Relaxed structures from a DFT study of the etch step (*Si)2SiBr2 → the surface without it + SiBr2(g) (SiBr2 leaving; once the site has reacted with 1 HBr) on Si(111), with one H on each top Si atom

They can include metastable forms, forms that only their symmetry keeps from distorting, and reference structures, such as a clean host or a free molecule. Many lattices were held, and may come from another functional. Learned potentials proposed many of the starting structures, and made any amorphous part.

A slab (2 Br, 18 H and 54 Si atoms), relaxed in r2SCAN+rVV10 with the first 27 atoms held:
74
Lattice="11.531 0 0 -5.7655 9.9861 0 0 0 25" pbc="T T F"
H 1.922 1.11 6
H 5.765 1.11 6
H 9.609 1.11 6
H 0 4.438 6
H 3.844 4.438 6
H 7.687 4.438 6
H -1.922 7.767 6
H 1.922 7.767 6
H 5.766 7.767 6
Si 1.922 1.11 7.496
Si 5.765 1.11 7.496
Si 9.609 1.11 7.496
Si 0 4.438 7.496
Si 3.844 4.438 7.496
Si 7.687 4.438 7.496
Si -1.922 7.767 7.496
Si 1.922 7.767 7.496
Si 5.766 7.767 7.496
Si 0 0 8.28
Si 3.844 0 8.28
Si 7.687 0 8.28
Si -1.922 3.329 8.28
Si 1.922 3.329 8.28
Si 5.766 3.329 8.28
Si -3.844 6.657 8.28
Si 0 6.657 8.28
Si 3.844 6.657 8.28
Si 3.859 0.008 10.635
Si 7.694 0.003 10.632
Si 1.89 3.31 10.601
Si 5.754 3.339 10.63
Si 9.597 3.329 10.628
Si 3.846 6.64 10.633
Si -3.839 6.657 10.629
Si 0.014 6.662 10.635
Si 5.759 9.98 10.629
Si -0.027 2.206 11.43
Si 3.815 2.248 11.405
Si 7.673 2.227 11.417
Si 1.932 5.505 11.41
Si -1.907 5.553 11.404
Si 5.775 5.552 11.442
Si -3.831 8.885 11.395
Si 0.015 8.882 11.437
Si 3.845 8.859 11.415
Si 3.671 2.506 13.728
Si 2.041 5.259 13.733
Si -1.84 5.575 13.744
Si -3.773 8.908 13.737
Si -0.115 2.176 13.798
Si 7.643 2.253 13.767
Si 5.919 5.629 13.796
Si 3.851 8.82 13.764
Si 0.057 8.908 13.792
Si 1.903 1.164 14.405
H 4.758 4.953 14.428
Si 9.499 1.043 14.547
Si 5.64 1.273 14.504
Si 0.031 4.395 14.53
Si 7.801 4.464 14.541
Si 2.008 7.574 14.509
Si -1.861 7.792 14.525
Si 5.84 7.845 14.54
H 9.498 1.046 16.038
H 2.027 1.068 15.968
H 5.653 1.251 15.999
H 0.007 4.456 16.018
H 7.807 4.46 16.035
H 1.999 7.605 16.004
H -1.902 7.781 16.019
H 5.85 7.858 16.034
Br 3.187 3.669 17.152
Si 2.374 1.596 17.723
Br 0.181 2.058 18.128
